Relaxed structures from a DFT study of HF adsorbed on Al-terminated Al3Ta(110) precovered with 17.2 F per nm²

They can include metastable forms and reference structures, such as a clean host or a free molecule. Learned potentials proposed many of the starting structures, and made any amorphous part.

A slab (Al66F25HTa18), relaxed in rev-vdW-DF2 with the first 48 atoms held:
110
Lattice="10.8783 0 0 -2.7196 12.8247 0 0 0 25" pbc="T T F"
Al 1.36 2.138 6
Al 4.079 2.138 6
Al 6.799 2.138 6
Al 9.518 2.138 6
Al -1.36 6.412 6
Al 1.36 6.412 6
Al 4.079 6.412 6
Al 6.799 6.412 6
Al -1.36 10.687 6
Al 1.36 10.687 6
Al 4.079 10.687 6
Al 6.799 10.687 6
Al 0 0 7.36
Ta 2.72 0 7.36
Al 5.439 0 7.36
Ta 8.159 0 7.36
Ta 0 4.275 7.36
Al 2.72 4.275 7.36
Ta 5.439 4.275 7.36
Al 8.159 4.275 7.36
Al 0 8.55 7.36
Ta 2.72 8.55 7.36
Al 5.439 8.55 7.36
Ta 8.159 8.55 7.36
Al 1.36 2.138 8.72
Al 4.079 2.138 8.72
Al 6.799 2.138 8.72
Al 9.518 2.138 8.72
Al -1.36 6.412 8.72
Al 1.36 6.412 8.72
Al 4.079 6.412 8.72
Al 6.799 6.412 8.72
Al -1.36 10.687 8.72
Al 1.36 10.687 8.72
Al 4.079 10.687 8.72
Al 6.799 10.687 8.72
Ta 0 0 10.079
Al 2.72 0 10.079
Ta 5.439 0 10.079
Al 8.159 0 10.079
Al 0 4.275 10.079
Ta 2.72 4.275 10.079
Al 5.439 4.275 10.079
Ta 8.159 4.275 10.079
Ta 0 8.55 10.079
Al 2.72 8.55 10.079
Ta 5.439 8.55 10.079
Al 8.159 8.55 10.079
Al 1.343 2.125 11.44
Al 6.746 6.434 11.411
Al 4.055 10.709 11.37
Al 9.466 2.118 11.451
Al 4.094 2.159 11.545
Al 9.507 6.355 11.525
Al 4.024 6.467 11.485
Al -1.341 10.661 11.534
Al 1.373 10.747 11.475
Al 6.824 10.657 11.502
Al 1.35 6.368 11.633
Al 6.791 2.181 11.65
Ta 2.748 8.626 12.65
Ta 2.745 0.027 12.685
Ta 0.015 4.16 12.733
Ta 5.341 4.457 12.748
Ta 8.234 8.492 12.71
Ta 5.437 12.719 12.668
Al 10.726 0.136 12.818
Al 7.941 4.441 12.844
Al 5.338 8.593 12.791
Al -0.017 8.44 12.864
Al 5.482 0.19 13
Al 2.695 3.995 12.95
F 9.075 3.843 14.075
F 6.526 8.365 14.119
F 1.054 9.425 14.115
Al 4.021 10.7 14.051
F -1.691 12.716 14.139
Al 3.739 6.151 14.365
F 2.879 7.7 14.573
Al 1.035 11.311 14.705
F 5.501 1.153 14.777
Al 8.557 1.346 14.836
Al 0.733 2.746 14.924
Al -1.818 9.828 14.87
Al 6.329 11.581 14.925
Al 3.556 1.23 15.048
Al 5.804 3.059 15.028
Al 6.277 5.684 14.957
Al 9.283 7.109 14.986
F 0.359 7.209 15.047
Al 0.721 5.417 15.191
F 2.658 10.848 15.333
F 5.162 10.362 15.535
F 10.111 1.99 15.571
F 2.49 5.564 15.59
F 7.623 6.588 15.65
F -0.439 10.698 15.603
F 7.404 2.376 15.727
F 4.941 6.666 15.679
F 7.784 10.82 15.683
F 1.918 1.712 15.767
F -1.052 5.593 15.816
F 4.262 2.645 15.995
F 1.027 12.638 16.131
F 8.766 0.011 16.192
F -1.666 8.515 16.169
F 0.775 3.934 16.328
F 6.189 4.428 16.264
F 0.876 6.271 17.662
H 0.972 5.448 18.099

A slab (Al66F25HTa18), relaxed in rev-vdW-DF2 with the first 48 atoms held:
110
Lattice="10.8783 0 0 -2.7196 12.8247 0 0 0 25" pbc="T T F"
Al 1.36 2.138 6
Al 4.079 2.138 6
Al 6.799 2.138 6
Al 9.518 2.138 6
Al -1.36 6.412 6
Al 1.36 6.412 6
Al 4.079 6.412 6
Al 6.799 6.412 6
Al -1.36 10.687 6
Al 1.36 10.687 6
Al 4.079 10.687 6
Al 6.799 10.687 6
Al 0 0 7.36
Ta 2.72 0 7.36
Al 5.439 0 7.36
Ta 8.159 0 7.36
Ta 0 4.275 7.36
Al 2.72 4.275 7.36
Ta 5.439 4.275 7.36
Al 8.159 4.275 7.36
Al 0 8.55 7.36
Ta 2.72 8.55 7.36
Al 5.439 8.55 7.36
Ta 8.159 8.55 7.36
Al 1.36 2.138 8.72
Al 4.079 2.138 8.72
Al 6.799 2.138 8.72
Al 9.518 2.138 8.72
Al -1.36 6.412 8.72
Al 1.36 6.412 8.72
Al 4.079 6.412 8.72
Al 6.799 6.412 8.72
Al -1.36 10.687 8.72
Al 1.36 10.687 8.72
Al 4.079 10.687 8.72
Al 6.799 10.687 8.72
Ta 0 0 10.079
Al 2.72 0 10.079
Ta 5.439 0 10.079
Al 8.159 0 10.079
Al 0 4.275 10.079
Ta 2.72 4.275 10.079
Al 5.439 4.275 10.079
Ta 8.159 4.275 10.079
Ta 0 8.55 10.079
Al 2.72 8.55 10.079
Ta 5.439 8.55 10.079
Al 8.159 8.55 10.079
Al 1.279 2.07 11.345
Al 9.481 2.085 11.403
Al 4.133 2.16 11.443
Al 4.027 10.717 11.391
Al 6.767 10.664 11.417
Al 1.353 10.76 11.443
Al 4.066 6.412 11.543
Al 6.781 6.408 11.492
Al 9.506 6.384 11.543
Al -1.321 10.663 11.527
Al 6.847 2.183 11.618
Al 1.358 6.36 11.704
Ta 2.782 0.121 12.682
Ta -0.051 4.077 12.698
Ta 5.466 4.308 12.726
Ta 8.14 8.615 12.729
Ta 2.72 8.654 12.709
Ta 5.435 12.708 12.677
Al 5.299 8.621 12.782
Al 8.031 12.576 12.821
Al 5.485 0.194 12.932
Al 2.55 3.753 12.857
Al 8.171 4.495 12.972
Al -0.091 8.362 12.991
Al 9.217 2.061 14
F 1.007 9.551 14.04
F 1.068 0.055 14.12
Al 4.027 10.778 14.108
F 3.585 4.567 14.194
F 6.419 8.521 14.153
Al 3.353 6.484 14.385
F 0.068 7.419 14.703
Al 0.98 11.386 14.697
F 5.735 1.122 14.813
F 2.922 8.138 14.857
Al -2.021 10.052 14.92
Al 3.655 1.321 15.027
Al 0.728 2.836 14.97
Al 0.312 5.463 14.962
Al 6.263 5.519 14.97
Al 8.939 7.307 15.023
Al 6.125 12.034 15.221
F 8.006 2.601 15.271
F 2.606 10.92 15.322
F 10.341 1.699 15.533
Al 6.225 2.777 15.463
F 1.997 5.974 15.484
F 4.741 6.365 15.549
F 5.12 10.537 15.589
F -0.509 10.781 15.584
F 2.08 1.962 15.746
F 7.361 6.677 15.743
F 7.68 11.178 15.761
F 4.443 2.679 15.961
F -1.148 5.972 15.99
F 1.02 12.723 16.114
F 8.943 8.713 16.214
F 0.567 4.083 16.255
F 6.392 4.35 16.384
F 8.36 0.091 16.662
H 7.384 1.039 16.938
F 6.649 1.739 17.085

A slab (Al66F25HTa18), relaxed in rev-vdW-DF2 with the first 48 atoms held:
110
Lattice="10.8783 0 0 -2.7196 12.8247 0 0 0 25" pbc="T T F"
Al 1.36 2.138 6
Al 4.079 2.138 6
Al 6.799 2.138 6
Al 9.518 2.138 6
Al -1.36 6.412 6
Al 1.36 6.412 6
Al 4.079 6.412 6
Al 6.799 6.412 6
Al -1.36 10.687 6
Al 1.36 10.687 6
Al 4.079 10.687 6
Al 6.799 10.687 6
Al 0 0 7.36
Ta 2.72 0 7.36
Al 5.439 0 7.36
Ta 8.159 0 7.36
Ta 0 4.275 7.36
Al 2.72 4.275 7.36
Ta 5.439 4.275 7.36
Al 8.159 4.275 7.36
Al 0 8.55 7.36
Ta 2.72 8.55 7.36
Al 5.439 8.55 7.36
Ta 8.159 8.55 7.36
Al 1.36 2.138 8.72
Al 4.079 2.138 8.72
Al 6.799 2.138 8.72
Al 9.518 2.138 8.72
Al -1.36 6.412 8.72
Al 1.36 6.412 8.72
Al 4.079 6.412 8.72
Al 6.799 6.412 8.72
Al -1.36 10.687 8.72
Al 1.36 10.687 8.72
Al 4.079 10.687 8.72
Al 6.799 10.687 8.72
Ta 0 0 10.079
Al 2.72 0 10.079
Ta 5.439 0 10.079
Al 8.159 0 10.079
Al 0 4.275 10.079
Ta 2.72 4.275 10.079
Al 5.439 4.275 10.079
Ta 8.159 4.275 10.079
Ta 0 8.55 10.079
Al 2.72 8.55 10.079
Ta 5.439 8.55 10.079
Al 8.159 8.55 10.079
Al 1.383 2.125 11.393
Al 9.41 2.132 11.352
Al 6.765 6.432 11.391
Al 4.064 10.718 11.38
Al 4.105 2.166 11.536
Al 4.014 6.465 11.473
Al -1.345 10.653 11.521
Al 1.369 10.744 11.465
Al 1.353 6.317 11.644
Al 9.507 6.314 11.59
Al 6.842 10.706 11.553
Al 6.779 2.211 11.684
Ta 2.75 8.629 12.647
Ta 2.746 0.023 12.685
Ta -0.021 4.015 12.732
Ta 5.379 4.486 12.732
Ta 8.2 8.498 12.695
Ta 5.419 12.773 12.676
Al 5.337 8.554 12.774
Al 5.452 0.183 12.948
Al 10.721 0.464 12.873
Al 8.014 4.511 12.927
Al -0.039 8.351 12.921
Al 2.719 3.973 13.031
F 8.964 3.483 14.12
F 6.509 8.358 14.122
F 1.065 9.43 14.054
Al 4.053 10.725 14.051
F -1.722 12.552 14.05
Al 3.678 6.235 14.326
F 2.91 7.83 14.618
F 0.272 7.223 14.723
Al 1.062 11.299 14.693
Al 8.66 1.483 14.815
F 2.762 3.016 14.8
Al -1.828 9.828 14.84
Al 5.881 3.062 14.934
Al 9.163 7.086 14.945
Al 6.348 11.638 14.925
Al 0.611 5.364 14.98
Al 6.211 5.68 14.994
Al 3.357 1.165 15.127
Al 0.822 2.683 15.091
F 2.681 10.798 15.303
F 2.314 5.712 15.495
F 5.189 10.387 15.511
F -0.424 10.65 15.559
F 10.124 2.051 15.742
F 7.323 2.246 15.705
F 7.573 6.542 15.719
F 4.864 6.637 15.703
F 7.791 10.828 15.658
F 4.779 1.99 15.865
F -0.975 5.71 15.901
F 1.72 1.348 15.98
F -1.683 8.493 16.125
F 1.046 12.528 16.119
F 8.796 0.053 16.163
F 6.133 4.366 16.242
F 0.837 3.973 16.37
H 2.319 3.898 17.465
F 3.169 3.637 17.773

A slab (Al66F24Ta18), relaxed in rev-vdW-DF2 with the first 48 atoms held:
108
Lattice="10.8783 0 0 -2.7196 12.8247 0 0 0 25" pbc="T T F"
Al 1.36 2.138 6
Al 4.079 2.138 6
Al 6.799 2.138 6
Al 9.518 2.138 6
Al -1.36 6.412 6
Al 1.36 6.412 6
Al 4.079 6.412 6
Al 6.799 6.412 6
Al -1.36 10.687 6
Al 1.36 10.687 6
Al 4.079 10.687 6
Al 6.799 10.687 6
Al 0 0 7.36
Ta 2.72 0 7.36
Al 5.439 0 7.36
Ta 8.159 0 7.36
Ta 0 4.275 7.36
Al 2.72 4.275 7.36
Ta 5.439 4.275 7.36
Al 8.159 4.275 7.36
Al 0 8.55 7.36
Ta 2.72 8.55 7.36
Al 5.439 8.55 7.36
Ta 8.159 8.55 7.36
Al 1.36 2.138 8.72
Al 4.079 2.138 8.72
Al 6.799 2.138 8.72
Al 9.518 2.138 8.72
Al -1.36 6.412 8.72
Al 1.36 6.412 8.72
Al 4.079 6.412 8.72
Al 6.799 6.412 8.72
Al -1.36 10.687 8.72
Al 1.36 10.687 8.72
Al 4.079 10.687 8.72
Al 6.799 10.687 8.72
Ta 0 0 10.079
Al 2.72 0 10.079
Ta 5.439 0 10.079
Al 8.159 0 10.079
Al 0 4.275 10.079
Ta 2.72 4.275 10.079
Al 5.439 4.275 10.079
Ta 8.159 4.275 10.079
Ta 0 8.55 10.079
Al 2.72 8.55 10.079
Ta 5.439 8.55 10.079
Al 8.159 8.55 10.079
Al 1.289 2.071 11.361
Al 9.476 2.082 11.436
Al 4.027 10.714 11.389
Al 6.775 10.665 11.421
Al 1.348 10.755 11.429
Al 4.125 2.154 11.487
Al 4.059 6.443 11.522
Al 6.794 6.419 11.465
Al 9.508 6.376 11.547
Al -1.327 10.662 11.53
Al 6.835 2.171 11.627
Al 1.357 6.361 11.699
Ta 2.771 0.084 12.686
Ta -0.051 4.079 12.702
Ta 5.479 4.352 12.681
Ta 8.146 8.602 12.716
Ta 2.72 8.66 12.704
Ta 5.434 12.689 12.681
Al 2.556 3.813 12.849
Al 5.299 8.626 12.775
Al 8.02 12.622 12.832
Al 5.482 0.151 12.947
Al 8.178 4.48 12.968
Al -0.088 8.36 12.97
F 1.021 9.544 14.012
F 1.077 0.036 14.129
Al 9.141 2.047 14.085
F 6.435 8.474 14.131
Al 4.05 10.77 14.128
F 3.576 4.64 14.18
Al 3.353 6.526 14.392
F 0.075 7.409 14.679
Al 1.009 11.374 14.716
F 5.721 1.076 14.839
Al 6.141 2.911 14.924
Al 6.253 5.623 14.909
F 2.914 8.178 14.858
Al -1.943 9.983 14.902
Al 3.687 1.297 15.032
Al 0.747 2.821 14.957
Al 0.35 5.443 14.976
Al 8.984 7.266 15.005
F 7.834 2.433 15.342
F 2.626 10.892 15.33
Al 6.185 11.96 15.268
F 10.319 1.752 15.532
F 2.006 6.011 15.5
F 4.746 6.441 15.546
F 5.152 10.452 15.555
F -0.462 10.744 15.587
F 2.095 1.931 15.719
F 7.4 6.686 15.737
F 7.747 11.053 15.698
F 4.473 2.707 15.838
F -1.11 5.944 15.989
F 1.029 12.701 16.119
F 0.632 4.071 16.247
F 6.362 4.326 16.164
F 9.028 8.66 16.196
F 5.918 12.792 16.689
